| compound | symmetry | case | theory | remark | result |
|---|---|---|---|---|---|
| Ta | Im-3m | interstitial O at the 1/2⟨111⟩ 71° mixed dislocation, Burgers vector 1/2⟨111⟩, line along ⟨111⟩, glide plane (110), one defect per 8.5 Å of line | PBEsol | the same calculation in r2SCAN missed its lab check | dislocation binding energy Eb (Eb > 0 means attraction) 0.27 eV |
| amorphous In-Zn-O with In:Zn = 5:1 | - | O atom (bonded to 2 In and 1 Zn; to 3 In and 1 Zn without the defect; 2.92 Å from the defect) at interstitial H (charge -1; as H on metal; nearest metals Zn at 1.7 Å, In at 2.2 Å, In at 2.4 Å, Zn at 3.1 Å and In at 3.1 Å) | HSE06 on r²SCAN geometries | such values missed their lab check; a learned potential made the glass; usually not the lowest form at this charge; includes a lasting rearrangement of the glass; the sign means little, as η is near 1 | ¹⁷O quadrupolar coupling constant C_Q 5.48 MHz |
| Mg/W co-doped rocksalt GaN with 37.5% Mg and 12.5% W on the cation sites | - | stress-free, one quasi-random Ga24Mg18W6N48 cell | r²SCAN+rVV10 | - | Bader charge of Ga (average) 1.71 e; Bader charge of Mg (average) 1.72 e; Bader charge of W (average) 2.59 e; Bader charge of N (average) -1.82 e |
| AlN(10-10) with one NH2 adsorbed at each top-layer Al site and one H at each top-layer N site | - | N atom (in C3H10AlN2O; bonded to 2 H and N; accepting 2 H bonds from N) of the adsorbed product of the step N-AlMe(OiPr)* + N2H4 → N-Al(OiPr)(NHNH2)* + CH4 (earlier: AlMe2(OiPr) monomer binds at N-H and loses Me as CH4), coverage 1.08 per nm² | HSE06 ΔSCF on r²SCAN+rVV10 geometries | its lab check passed, but had no case like this; the product may have lower forms | N 1s core ionization energy (relative to the vacuum level of the surface with no adsorbate, calibrated using one experimental peak) 404.44 eV; ΔEB(N 1s) relative to the substrate line 3.50 eV |
| CdTe | - | Cu interstitial migration, path: the lowest for long-range travel, charge +1 | HSE06 | not checked against measurements | diffusion barrier 0.44 eV |
| added Ti atom in a-SiCN:H (H content 39 at.%) | - | charge +3, Fermi level at mid-gap, mean over cells' lowest sites | r²SCAN+rVV10 on r²SCAN geometries | not checked against measurements; the glass is a bond-switching model; the glass settled further in some cells | insertion energy relative to bulk Ti 4.37 eV; insertion energy relative to an isolated Ti atom -0.51 eV |
| adsorbed 5-atom Zn cluster on hydroxylated monoclinic-phase HfO2(-111) carrying 2.3 terminal and 2.3 bridging OH per nm² | - | lowest flat-lying form | r²SCAN+rVV10 | the flat form isn't level | smallest Zn-Zn separation within the cluster 2.41 Å; shortest interatomic distance to O in the surface 1.97 Å; Q_Bader of the cluster 0.43 e; Σm_Hirshfeld over the cluster atoms (spin only) 0.0 μ_B; E_adh (vs. isolated cluster at its as-adsorbed geometry, positive if bound) 2.47 eV |
| α-cristobalite SiO2(101) slab with 4.9 single Si–OH groups per square nanometer of surface | - | reaction O-Y(MeCp)2* + H2O → O-Y(MeCp)(OH)* + MeCpH (co-reactant's ligand exchange; following O-H* + Y(MeCp)3 → O-Y(MeCp)2* + MeCpH; the grafted Y is bonded to one O and one OH of the surface), 1.63 nm² cell | HSE06-D3(BJ)//r²SCAN+rVV10 | not checked against measurements; includes a rearrangement of the surface | reactant adsorption energy (negative if bound) -1.00 eV |
| amorphous In-Zn-O with In:Zn = 1:1 | - | In atom (neighbours O at 2.06, 2.14, 2.21, 2.25 and 2.26 Å; nearest metal Zn at 3.01 Å; 3.97 Å from the defect) at an O vacancy with one H 2.7 Å away (charge 0; as H on metal; the missing O was bonded to 2 In and 1 Zn; the metals nearest to the vacant site are In at 1.7 Å, Zn at 2.1 Å, In at 2.2 Å, In at 3.1 Å and Zn at 3.7 Å) | LAK on r²SCAN geometries | a learned potential made the glass; this form is never the stable one in HSE06 | s contribution to the local spin moment in the PAW sphere 0.001 electrons; p-electron spin moment of the atom within its PAW sphere 0.002 electrons; d contribution to the atomic spin moment inside the PAW sphere 0.001 electrons |
| nitrided 4H-SiC(11-20)/SiO2 stack | - | Si atom (bonded to 4 C at 1.88 to 1.94 Å; 3.4 Å from the defect's centre; 3.7 Å into the 4H-SiC from the interface) at interstitial H (charge +1; 3.3 Å into the 4H-SiC from the interface) in a stack | PBEsol ΔSCF on HSE06 geometries | atoms' shifts narrowly missed their lab check; one small model of the interface; the frozen core made Si's shifts 12% too large in test molecules | XPS binding-energy shift of Si 2p from the same atom's defect-free value 0.47 eV; ΔEB^initial(Si 2p) vs. the same atom without the defect 0.48 eV; screening part of the defect-induced Si 2p core-level shift (same atom, with vs. without the defect) -0.01 eV |
| Ga_Hf near the a-HfO2/a-InGaZn4O7 interface | - | 6.0 Å into the amorphous HfO2 from interface 2, at a site bonded to 6 O | r²SCAN | one site in one model; the glass itself may hold the carrier; involves a charge at which the stack's own anions bond to each other; the same calculation in HSE06 missed its lab check | thermodynamic transition level ε(+1/-1) relative to the valence band maximum of amorphous InGaZn4O7 0.79 eV |
| MgZnO2 (Pmc21) with W on 6.25% of the Mg sites (1.3×10²¹ cm⁻³) | - | ordered alloy, periodic array of neutral dopants, at the undoped r2SCAN lattice, site symmetry m, no spin-orbit coupling | r²SCAN | not checked against measurements; another form is close in energy, and other methods may prefer it | W d-band center (majority spin, in the conduction band) relative to the valence band maximum 4.69 eV; minimum energy of the spin-majority W d level in the CB, measured from the valence band maximum 4.52 eV; top of the majority-spin W d level in the conduction band above the valence band edge 5.03 eV; percent occupancy of the majority-spin W d resonant level in the conduction band 0.0 %; W contribution to the W d level in the conduction band, majority-spin channel 54 % |
| amorphous In2O3 | - | O atom (bonded to 4 In; to 3 In without the defect; 3.82 Å from the defect) at interstitial H (charge -1; as a hydroxyl; nearest metals In at 2.5 Å, In at 2.6 Å, In at 2.8 Å, In at 2.9 Å and In at 3.3 Å) | r²SCAN | not checked against measurements; a learned potential made the glass; it may ionize in a larger cell; metals trap two of the electrons, and in HSE06 such forms are almost never as stable as charge +1; without the cell's charged background, about 0.2 eV higher per unit of positive charge; with the core hole its sign may differ | O 1s binding energy shift in the initial-state approximation, relative to the O mean in the pristine film -0.48 eV; O 1s binding energy shift in the initial-state approximation, relative to the same atom without the defect -0.25 eV |
| a-In–Ga–Zn–O with cation ratio In:Ga:Zn = 5:1:3 | - | O atom (bonded to 3 In and 1 Ga; to 2 In, 1 Ga and 1 Zn without the defect; 2.74 Å from the defect) at interstitial H (charge -1; as a hydroxyl; nearest metals Zn at 2.6 Å, In at 2.6 Å, Ga at 2.6 Å, Zn at 2.6 Å and Ga at 2.7 Å) | r²SCAN | such values missed their lab check; a learned potential made the glass; it may ionize in a larger cell; metals trap two of the electrons, and in HSE06 such forms are almost never as stable as charge +1; includes a lasting rearrangement of the glass | ¹⁷O quadrupolar coupling constant C_Q 4.06 MHz; ηQ 0.81 |
| β-Si3N4(0001) with 6.0 NH2 and 6.0 NH per nm² | - | band of the O-C stretch of CH3 bonded to O (2 modes per cell) at the reacting site after the step N-H* + SiPh(OMe)3 → N-SiPh(OMe)2* + MeOH, 1.5 nm² cell | PBEsol | such values missed their lab check in r2SCAN+rVV10; the product may have lower forms | intensity-weighted band centre (harmonic) 1088 cm^-1 |
| Ir(C2H4)2(acac)* on Ir(111) with 7.4 pre-adsorbed O* per nm² | - | 1.61 nm² cell, acac: acetylacetonate | rev-vdW-DF2 | - | net adsorbate charge (Bader partitioning of the electron density) 0.29 e; Δφ on adsorption -1.31 eV; harmonic ν_max of the adsorbate 3131 cm^-1 |
| sublimation Mn2(C9H20N3)2(hmds)2(s) → Mn2(C9H20N3)2(hmds)2(g) (C9H20N3 has SMILES CCN(CC)C(=[N-])N(CC)CC) | - | molecular crystal, space group P-1, 2 formula units per primitive cell | rev-vdW-DF2 | this method missed its lab check on differences between like compounds; the crystal's bond lengths may be wrong, to judge by measurements; this functional's sublimation energies depend on the pseudopotentials | energy of sublimation in the static-lattice approximation 192.3 kJ mol⁻¹; ΔH_subl at 298 K (est., static energy less 2RT) 187.4 kJ mol⁻¹; rigid-molecule static sublimation energy (in-crystal molecular geometry) 203.0 kJ mol⁻¹; negative of the intramolecular strain energy in the crystal -10.7 kJ mol⁻¹ |
| Ge4Se3S | P-1 | Rh on Ge's site, an ordered alloy, on the 2i site with 1 S + 2 Se neighbours at a mean 2.53 Å | HSE06 | a lower state may be missing; a charge may not be stable | zero-phonon line energy E_ZPL for capture of a hole by the defect with charge -1 0.86 eV; reorganisation energy λ for hole capture by a centre of charge -1 0.40 eV; mean energy of the phonons coupled to hole capture by a centre of charge -1 15 meV; lower limit on the Huang–Rhys factor for hole capture by a center of charge -1 27.3; classical barrier ΔEb for non-radiative hole capture in the -1 charge state 0.14 eV; peak emission energy Eem for hole capture at charge -1 (if radiative) 0.47 eV |
| amorphous Ga-Zn-O with Ga:Zn = 5:1 | - | Ga atom (bonded to 4 O; 3.85 Å from the defect) at interstitial H (charge -1; as H on metal; nearest metals Ga at 1.6 Å, Zn at 1.9 Å, Ga at 3.0 Å, Ga at 3.2 Å and Ga at 3.2 Å) | r²SCAN | not checked against measurements; a learned potential made the glass; usually not the lowest form at this charge; without the cell's charged background, about 0.2 eV higher per unit of positive charge; with the core hole its sign may differ | Ga 1s binding energy shift in the initial-state approximation, relative to the Ga mean in the pristine film 0.03 eV; Ga 1s binding energy shift in the initial-state approximation, relative to the same atom without the defect -0.04 eV |
| amorphous In-Zn-O with In:Zn = 2:1 | - | Zn atom (bonded to 4 O; 2.95 Å from the defect) at interstitial H (charge -1; as a hydroxyl; nearest metals Zn at 2.5 Å, Zn at 2.6 Å, Zn at 2.6 Å, In at 2.7 Å and In at 2.8 Å) | r²SCAN | such values missed their lab check; a learned potential made the glass; it may ionize in a larger cell; metals trap two of the electrons, and in HSE06 such forms are almost never as stable as charge +1; the sign means little, as η is near 1 | ⁶⁷Zn quadrupolar coupling constant C_Q -20.2 MHz; ηQ 0.99 |
| Ta2AlC | #194 | bound N–vacancy pair, with the vacancy on the C site,, N next to 6 Ta, including the vacancy's formation, N taken from NH3 with release of H2, removed C referred to the pure element | r²SCAN+rVV10 on rescaled r²SCAN geometries | not checked against measurements | heat of solution without zero-point correction 0.46 eV; solution energy E_sol with r²SCAN ZPE 0.04 eV |
| MgAl2O4 | #227 | spinel structure, in shear on (111) along [11-2], other stresses relaxed | r²SCAN | this method missed its lab check; in r2SCAN an instability sets in before the peak | ideal shear strength τ_max (first peak of true stress vs. strain) 25.0 GPa; τ_ideal/G 0.320 |
| H-saturated Si0.5Ge0.5(100)-(2×1) with one H per dimerized surface atom | - | band of the N-C stretch of CH3 bonded to N (mixed with the C-C stretch of CH3 bonded to C; 3 modes per cell) at the reacting site after the step Si-H* + Hf(NEtMe)4 → Si-Hf(NEtMe)3* + HNEtMe, 1.2 nm² cell | r²SCAN+rVV10 | one random arrangement of the alloy; the product may have lower forms | lowest harmonic frequency in the band 982 cm^-1; position of the band's highest-lying mode in the harmonic approximation 1005 cm^-1 |
| amorphous In-Zn-O with In:Zn = 1:3 | - | Zn atom (bonded to 4 O; 2.95 Å from the defect) at an O vacancy (charge +2; the missing O was bonded to 1 In and 4 Zn; nearest metals Zn at 2.0 Å, Zn at 2.1 Å, Zn at 2.3 Å, In at 2.4 Å and Zn at 3.0 Å) | HSE06 on r²SCAN geometries | such values missed their lab check; a learned potential made the glass; includes a lasting rearrangement of the glass | ⁶⁷Zn quadrupolar coupling constant C_Q 23.8 MHz |